DFT results

| formula | space group | system | method | result |
|---|---|---|---|---|
| GeBiTe2(1 1 0) surface | P2/m, No. 10 | 9.2 Å film | GGA-PBEsol | nearest-neighbor distance averaged over all atoms 2.888 Å; distance between the top and bottom atomic planes of the slab 6.191 Å; min. internuclear distance 2.780 Å |
| WSSe | P-3m1, No. 164 | sheet, 2 layers | PBE+D3(BJ) | cleaving energy 0.6 J/m² |